Calculated properties

When an In atom (bonded to 5 O; 2.92 Å from the defect) at an O vacancy holding two H (charge 0; as two H on metals; the missing O was bonded to 3 In; nearest metals In at 1.8 Å, In at 2.2 Å, In at 2.3 Å, In at 3.1 Å and In at 3.3 Å) in amorphous ternary oxide containing indium and zinc in a mole ratio of 5 to 1 is calculated with r2SCAN meta-GGA (remark: not checked against measurements; a learned potential made the glass; includes a lasting rearrangement of the glass; with the core hole its sign may differ), the initial-state In 1s binding energy relative to the average for indium in the defect-free film is 0.25 eV and the initial-state indium 1s core-electron binding energy minus that of the same atom without the defect is 0.21 eV.